Compound	Case	Theory	Remark	Result
interstitial H in amorphous InGaZnO4 of low density (5.53 g/cm³)	mean over 5 sites with 1 Ga + 2 Zn around the hydroxyl's O	hybrid DFT (HSE06)	a learned potential made the glass; not checked against measurements	lowest single-hop barrier, charge +1, proton hopping to another O 0.42 eV
an interstitial H2 molecule in amorphous Ga2O3	mean over sites beside voids	HSE06 (relaxed in HSE06)	a learned potential made the glass; not checked against measurements	lowest reaction barrier for forming a metal–hydrogen bond and a hydroxyl from H2 in a single step at charge 0 0.91 eV; lowest Em (single H2 hop, q = 0) 1.39 eV
an O vacancy holding one H in amorphous In-Ga-Zn oxide (In:Ga:Zn = 1:3:6)	mean over sites	HSE06 (relaxed in HSE06)	a learned potential made the glass; not checked against measurements	lowest elementary-step barrier for H leaving a metal to become a hydroxyl, charge +1 1.26 eV; lowest elementary-step migration energy of metal-bound H to another metal, charge +1 1.48 eV
V_O defect in amorphous Ga-Zn oxide, Ga/Zn = 2/1	avg. of 9 O sites, NN = 3 Ga	hybrid DFT (HSE06)	a learned potential made the glass; not checked against measurements	lowest single-hop barrier, charge +2, vacancy moving 0.80 eV
an O vacancy holding two H in amorphous In-Ga-Zn oxide (In:Ga:Zn = 2:3:1)	mean over sites	DFT (r2SCAN)	a learned potential made the glass; not checked against measurements	minimum activation barrier for one-step conversion of two M–H bonds to one M–H bond and one O–H bond at charge 0 1.39 eV
V_O+2H complex in a-InZnO (In:Zn = 1:3)	avg. over sites	HISS	a learned potential made the glass; not checked against measurements; in r2SCAN it would probably ionise first at some sites; a larger cell would probably lower r2SCAN's barrier at most sites	H2 formation barrier from two metal-bound H (lowest single hop, charge state 0) 1.46 eV
interstitial H2 in a-InGaZnO with In:Ga:Zn = 1:1:2	mean over sites beside voids	hybrid DFT (HSE06)	a learned potential made the glass; not checked against measurements	lowest reaction barrier for forming a metal–hydrogen bond and a hydroxyl from H2 in a single step at charge 0 0.51 eV; lowest Em (single H2 hop, q = 0) 0.90 eV
interstitial H in amorphous In-Ga-Zn oxide (In:Ga:Zn = 2:2:1)	mean over sites	DFT (r2SCAN)	a learned potential made the glass; not checked against measurements	lowest single-hop barrier, charge +1, proton hopping to another O 0.67 eV
H_i defect in amorphous In-Zn oxide, cation ratio In:Zn = 1:2	avg. over sites	DFT (r2SCAN)	a learned potential made the glass; not checked against measurements	lowest single-hop barrier, charge +1, proton hopping to another O 0.80 eV
interstitial H in amorphous In-Ga oxide (In:Ga = 1:1)	mean over 9 sites with 2 In + 1 Ga around the hydroxyl's O	hybrid DFT (HSE06)	a learned potential made the glass; not checked against measurements	lowest single-hop barrier, charge +1, proton hopping to another O 0.63 eV
interstitial H in amorphous In-Ga oxide (In:Ga = 1:5)	mean over 9 sites with 1 In + 1 Ga around the site	hybrid DFT (HSE06)	a learned potential made the glass; not checked against measurements; in r2SCAN it would probably ionise first at some sites	lowest elementary-step migration energy of metal-bound H to another metal, charge -1 0.93 eV
H_i in a-In-Ga-Zn-O (In:Ga:Zn = 1:1:4)	site-averaged (n = 4), hydroxyl O bound to 1 Ga and 2 Zn	hybrid DFT (HSE06)	a learned potential made the glass; not checked against measurements	lowest single-hop barrier, charge +1, proton hopping to another O 0.72 eV